Computed values

Within MACE-MPA-0 (machine-learned potential), RbScGaF<sub>7</sub> [No. 38] (+1.2% uniaxial deformation along [001]) is found to have an energy relative to the unstrained cell of 0.490 meV/atom and a uniaxial stress, positive in tension of 0.913 GPa.
Au<sub>4</sub>Si<sub>3</sub>Sb [No. 139] was studied in PET-OMat-S (machine-learned potential), where its volume equals 19.6 Å³/atom.
Within AM05, TaRuCoCu [No. 47] is found to have a computed band gap of 0.00 eV.
YSc<sub>2</sub>InN<sub>4</sub> [No. 10] was studied in DFT-LDA, where its computed band gap equals 0.70 eV.
Pb<sub>4</sub>H<sub>6</sub>Cl<sub>10</sub>Si<sub>4</sub> [No. 2] (-1.2% uniaxial deformation along [100]) was studied in HSE06+D3(BJ) (remark: doubtful), where its hole mass (harmonic mean over directions) equals 5.110 m_e.
TaMoReSe<sub>6</sub> [No. 8] was studied in r²SCAN+D3(BJ), where its mean electron mass equals 0.95 m_e.
Within r²SCAN, TiPt<sub>2</sub>Se<sub>3</sub>Te<sub>3</sub> [No. 157] is found to have a computed band gap of 0.21 eV.
Within HSE, InMnGaCl6 [P312] (spins alternating (0001) planes) is found to have a computed band gap of 2.94 eV.
Ni<sub>2</sub>Cu<sub>4</sub>Al [No. 160] (-2.4% (0001) biaxial strain) was studied in OFR2 (remark: doubtful), where its spin polarisation near the Fermi level equals -24.75 %.
Within rev-vdW-DF2, VTe<sub>2</sub> [No. 160] (at a pressure of 0.5 GPa) is found to have a density of states within about 0.2 eV of the Fermi level of 0.506 states/eV per atom, a mean Fermi velocity of 2.465 10⁵ m/s, a spin polarisation near the Fermi level of -47.67 % and a largest spin moment on one atom of 0.826 μB.
Within SevenNet-l3i5 (machine-learned potential), Co<sub>3</sub>Al<sub>4</sub> [No. 139] is found to have a lowest optical phonon at the zone centre (negative if imaginary) of 128.2 cm⁻¹.
Within PET-OMat-S (machine-learned potential), Fe2Ir4Cu3 [C2/m] is found to have a bulk modulus of 123 GPa.